DFT results

## SrCdSn2O6 (space group R3)
HISS results
remark: doubtful: it includes the strain energy of another functional's geometry
excess enthalpy over a mechanical mixture of R-3 CdSnO3 and R-3 SrSnO3: -0.161 meV/atom